stack of HfO$_2$ (monoclinic, (010) orientation) between TiN(001) electrodes with its oxygen content raised by 7.5 atoms/nm², O atom (bonded to 4 Hf at 2.06 to 2.38 Å; 4.5 Å into the monoclinic HfO2(010) from the electrode's outer plane) in a stack by r²SCAN ΔSCF (remark: atoms' shifts narrowly missed their lab check; one small model of the interface; the oxide's binding energies are probably too high) → binding energy of the oxygen 1s core level from the Fermi energy, calibrated using one experimental line 530.89 eV
SiO$_2$(101) (α-cristobalite, single SiOH: 4.9 nm⁻²), surface O atom (bonded to Si, and to Al of the adsorbate; 0.4 Å below the adsorbate-free surface's top heavy atom) beside the adsorbed product of the step O-AlCl2* + H2O → O-AlCl(OH)* + HCl (earlier: AlCl3 monomer binds at O-H and loses Cl as HCl), adsorbed at a surface density of 0.61 × 10¹⁴ per cm² by HSE06 ΔSCF on r²SCAN+rVV10 geometries (remark: its lab check passed, but had no case like this; the product may have lower forms) → oxygen 1s ionisation energy referred to the adsorbate-free surface's vacuum level after calibration against a single measured line 537.05 eV, O 1s chemical shift referenced to the substrate's own O 1s line -0.90 eV
OH- and H-passivated Si(100)-2×1 (one of each per dimer, OH lining one side of the row and H the other), O atom (in CH4O2S, which has no bond to the surface; bonded to H and S; donating an H bond to O) of reacted MeSO3H (split into CH4O2S (with no bond to the surface) and O (on Si)), adsorbed at a surface density of 0.85 × 10¹⁴ per cm² by PBEsol ΔSCF on r²SCAN+rVV10 geometries (remark: its lab check passed, but had no case like this; other products may be lower) → oxygen 1s ionisation energy referred to the adsorbate-free surface's vacuum level after calibration against a single measured line 537.09 eV
OH-terminated m-ZrO$_2$($\bar{1}$11) (4.5 bridging OH nm⁻²), surface O atom (bonded to 3 Zr, and to Si of the adsorbate; 0.7 Å below the adsorbate-free surface's top heavy atom) beside reacted SiH2Cl2 (split into SiH2 (on O) and 2 × Cl (on Zr)), adsorbed at a surface density of 0.75 × 10¹⁴ per cm² by r²SCAN ΔSCF on r²SCAN+rVV10 geometries (remark: its lab check passed, but had no case like this; other products may be lower) → oxygen 1s ionisation energy referred to the adsorbate-free surface's vacuum level after calibration against a single measured line 535.69 eV, O 1s chemical shift referenced to the substrate's own O 1s line 1.02 eV, initial-state part of BE(O 1s) − BE(substrate O 1s) 0.48 eV, relaxation contribution to the O 1s chemical shift with respect to the substrate peak 0.54 eV
hydroxylated α-Al$_2$O$_3$(0001) termination with 15.3 μ-OH/nm², surface O atom (bonded to 2 Al, and to Si of the adsorbate; 0.1 Å above the adsorbate-free surface's top heavy atom) beside the adsorbed product of the step O-H* + SiH2I2 → O-SiH2I* + HI, adsorbed at a surface density of 0.73 × 10¹⁴ per cm² by PBEsol ΔSCF on r²SCAN+rVV10 geometries (remark: its lab check passed, but had no case like this; the product may have lower forms) → oxygen 1s ionisation energy referred to the adsorbate-free surface's vacuum level after calibration against a single measured line 535.39 eV, O 1s chemical shift referenced to the substrate's own O 1s line 1.05 eV
am-HfO$_2$ with a surface OH concentration of 6.7 per nm², surface O atom (bonded to 2 H and Hf; donating 2 H bonds to O; 3.0 Å below the adsorbate-free surface's top heavy atom) beside intact adsorbed hexafluoroacetylacetone (enol), adsorbed at a surface density of 0.84 × 10¹⁴ per cm² by HSE06 ΔSCF on r²SCAN+rVV10 geometries (remark: its lab check passed, but had no case like this; one small patch, and a learned potential made the glass; at best metastable, as a reacted form is lower; a bond of the surface opens) → oxygen 1s ionisation energy referred to the adsorbate-free surface's vacuum level after calibration against a single measured line 537.36 eV, O 1s chemical shift referenced to the substrate's own O 1s line 3.01 eV
monoclinic HfO2(010) between W(110) electrodes, O atom (bonded to 3 Hf at 2.04 to 2.33 Å and 1 W at 2.06 Å; 2.1 Å into the monoclinic HfO2(010) from the electrode's outer plane) in a stack by LAK ΔSCF on r²SCAN geometries (remark: atoms' shifts narrowly missed their lab check; one small model of the interface; the oxide's binding energies are probably too high) → binding energy of the oxygen 1s core level from the Fermi energy, calibrated using one experimental line 530.58 eV
hydroxylated MgO(111) substrate with 13.1 × 10¹⁴ bridging OH groups/cm², O atom (in HMgO; bonded to H and Mg) of the adsorbed product of the step O-Mg(C5H5)* + H2O → O-Mg(OH)* + CpH (earlier: MgCp2 binds at O-H and loses Cp as CpH), adsorbed at a surface density of 1.09 × 10¹⁴ per cm² by r²SCAN ΔSCF on r²SCAN+rVV10 geometries (remark: its lab check passed, but had no case like this; the product may have lower forms) → oxygen 1s ionisation energy referred to the adsorbate-free surface's vacuum level after calibration against a single measured line 533.61 eV, O 1s chemical shift referenced to the substrate's own O 1s line 1.38 eV, initial-state part of BE(O 1s) − BE(substrate O 1s) 0.37 eV, relaxation contribution to the O 1s chemical shift with respect to the substrate peak 1.01 eV
Ru(0001) surface with a 1/4 ML p(2×2) oxygen adlayer in hcp hollow sites, surface O atom (bonded to 3 Ru, and to Ti of the adsorbate; 0.4 Å above the adsorbate-free surface's top heavy atom; one of 2 alike) beside reacted TiCl4 (split into Cl3Ti (on O and Ru) and Cl (on Ru)), adsorbed at a surface density of 0.99 × 10¹⁴ per cm² by r²SCAN ΔSCF on r²SCAN+rVV10 geometries (remark: its lab check passed, but had no case like this; other products may be lower) → binding energy E$_b$ of the oxygen 1s level with respect to the Fermi energy after calibration to one experimental line 530.22 eV
bare amorphous InGaZnO4, O atom (bonded to C) of intact adsorbed CO, coverage 0.86 per nm² by HSE06 ΔSCF on r²SCAN+rVV10 geometries (remark: its lab check passed, but had no case like this; one small patch, and a learned potential made the glass; a bond of the surface opens) → oxygen 1s ionisation energy referred to the adsorbate-free surface's vacuum level after calibration against a single measured line 536.52 eV, O 1s chemical shift referenced to the substrate's own O 1s line 0.47 eV
O/TiN(111) (1 ML in bulk-continuation N sites, 1/3 of the O present as OH), O atom (bonded to Ru, and to 2 Ti of the surface) of intact adsorbed RuO4, adsorbed at a surface density of 1.08 × 10¹⁴ per cm² by RPBE ΔSCF on r²SCAN+rVV10 geometries (remark: its lab check passed, but had no case like this; an idealized termination; partly dissociated, with a bond stretched by over 18%; a bond of the surface opens) → binding energy E$_b$ of the oxygen 1s level with respect to the Fermi energy after calibration to one experimental line 530.16 eV
Mo(110)-(2×1)-O (θ = 1/2, 3-fold hollow sites), surface O atom (bonded to H and 3 Mo; donating an H bond to O; 0.2 Å above the adsorbate-free surface's top heavy atom) beside reacted MeSO3H (split into CH3O3S (on Mo) and H (on O)), adsorbed at a surface density of 0.89 × 10¹⁴ per cm² by r²SCAN ΔSCF on r²SCAN+rVV10 geometries (remark: its lab check passed, but had no case like this; other products may be lower) → binding energy E$_b$ of the oxygen 1s level with respect to the Fermi energy after calibration to one experimental line 532.15 eV
clean NiAl(110), O atom (in Cl3MoO; bonded to Mo, and to Al of the surface) of reacted MoOCl4 (split into Cl3MoO (on Al and Ni) and Cl (on Al and Ni)), adsorbed at a surface density of 1.08 × 10¹⁴ per cm² by r²SCAN ΔSCF on r²SCAN+rVV10 geometries (remark: its lab check passed, but had no case like this; other products may be lower) → binding energy E$_b$ of the oxygen 1s level with respect to the Fermi energy after calibration to one experimental line 530.16 eV
hydroxylated (010) face of beta-Ga$_2$O$_3$ bearing 5.8 terminal and 5.8 bridging OH groups per square nanometer, surface O atom (bonded to H and Ga, and to Hf of the adsorbate; 0.3 Å below the adsorbate-free surface's top heavy atom; one of 2 alike) beside the adsorbed product of the step O-H* + Hf(NEtMe)4 → O-Hf(NEtMe)3* + HNEtMe, adsorbed at a surface density of 0.73 × 10¹⁴ per cm² by HSE06 ΔSCF on r²SCAN+rVV10 geometries (remark: its lab check passed, but had no case like this; the product may have lower forms) → oxygen 1s ionisation energy referred to the adsorbate-free surface's vacuum level after calibration against a single measured line 536.70 eV, O 1s chemical shift referenced to the substrate's own O 1s line 0.95 eV
bare monoclinic-phase WO$_3$ (001) substrate, surface O atom (bonded to W; level with the surface's top heavy atom; one of 4 alike) by PBEsol ΔSCF on r²SCAN+rVV10 geometries (remark: its lab check passed, but had no case like this) → oxygen 1s ionisation energy referred to the vacuum level and calibrated against one measured line 537.00 eV, O 1s chemical shift referenced to the substrate's own O 1s line 0.02 eV
bare (111) surface of cubic bixbyite In$_2$O$_3$ by HSE06 ΔSCF on r²SCAN+rVV10 geometries → O 1s core-level binding energy of an interior atom about 4 Å below the surface (relative to vacuum, calibrated against one experimental peak) 534.90 eV
stack of ZrO$_2$ (monoclinic, (010) orientation) between TiN(001) electrodes with its oxygen content raised by 5.5 atoms/nm², O atom (bonded to 3 Zr at 2.08 to 2.24 Å and 1 La at 2.34 Å; bonded to the added La; 4.6 Å into the monoclinic ZrO2(010) from the electrode's outer plane) at La on Zr's site (2.8 Å into the monoclinic ZrO2(010) from the electrode's outer plane) in a stack by r²SCAN ΔSCF (remark: atoms' shifts narrowly missed their lab check; one small model of the interface; includes a wider rearrangement of the stack; the oxide's binding energies are probably too high) → binding energy of the oxygen 1s core level from the Fermi energy, calibrated using one experimental line 530.53 eV
amorphous SiO2 between TaN(001) electrodes with 4.0 more O per nm², O atom (bonded to 1 Si at 1.65 Å and 1 Ta at 1.92 Å with an angle of 156°; 2.2 Å into the amorphous SiO2 from the electrode's outer plane) in a stack by PBEsol ΔSCF on r²SCAN geometries (remark: atoms' shifts narrowly missed their lab check; one small model of the interface; the oxide's binding energies are probably too high) → binding energy of the oxygen 1s core level from the Fermi energy, calibrated using one experimental line 531.24 eV
hydroxylated wurtzite ZnO(0001), with 5.6 bridging OH per nm², O atom (bonded to H and C, and to Zn of the surface; donating an H bond to O) of intact adsorbed acetic acid, coverage 0.92 per nm² by PBEsol ΔSCF on r²SCAN+rVV10 geometries (remark: the slab has an unscreened polarization field; the slab's own field lowers the top's lines by roughly 0.2 eV against the substrate's; at best metastable, as a reacted form is lower; a bond of the surface opens) → oxygen 1s ionisation energy referred to the adsorbate-free surface's vacuum level after calibration against a single measured line 535.49 eV, O 1s chemical shift referenced to the substrate's own O 1s line 1.96 eV
orthorhombic Hf$_{0.5}$Zr$_{0.5}$O$_2$ film between (001)-oriented tungsten electrodes, with 6.0 extra oxygen atoms per square nanometer, O atom (bonded to 2 Hf at 2.13 to 2.18 Å and 2 Zr at 2.25 to 2.30 Å; 4.1 Å into the orthorhombic Hf0.5Zr0.5O2 from the electrode's outer plane that the polarization points towards) in a stack by LAK ΔSCF on r²SCAN geometries (remark: atoms' shifts narrowly missed their lab check; one small model of the interface; the stack has a lower, rebuilt form; the oxide's binding energies are probably too high) → binding energy of the oxygen 1s core level from the Fermi energy, calibrated using one experimental line 530.62 eV
amorphous Si$_3$N$_4$ (NH$_2$: 4.3 nm⁻², NH: 4.3 nm⁻²), O atom (in C4H8O; bonded to C, and to Si of the surface) of reacted butanal (inserted into a surface Si-N bond), adsorbed at a surface density of 0.86 × 10¹⁴ per cm² by r²SCAN ΔSCF on r²SCAN+rVV10 geometries (remark: its lab check passed, but had no case like this; one small patch, and a learned potential made the glass; the surface is metastable, as it has a lower form; other products may be lower) → oxygen 1s ionisation energy referred to the adsorbate-free surface's vacuum level after calibration against a single measured line 535.31 eV
clean InP(110), O atom (bonded to C, and to In of the surface; accepting an H bond from O) of intact adsorbed acetylacetone (enol), adsorbed at a surface density of 0.68 × 10¹⁴ per cm² by HSE06 ΔSCF on r²SCAN+rVV10 geometries (remark: its lab check passed, but had no case like this; less sure, as electrons probably drifted into a level that the hole pulls down) → oxygen 1s ionisation energy referred to the adsorbate-free surface's vacuum level after calibration against a single measured line 537.21 eV
gaseous (3-aminopropyl)triethoxysilane (APTES), O atom (bonded to C and Si; one of 3 alike), isolated molecule by RPBE ΔSCF on r²SCAN+rVV10 geometries → oxygen 1s ionisation energy referred to the vacuum level and calibrated against one measured line 537.18 eV, O 1s BE shift from O with 2 bonded H neighbors in H$_2$O vapor -2.72 eV
pristine rutile SnO$_2$(110) by PBEsol ΔSCF on r²SCAN+rVV10 geometries (remark: its lab check passed, but had no case like this) → O 1s core-level binding energy of an interior atom about 6 Å below the surface (relative to vacuum, calibrated against one experimental peak) 536.83 eV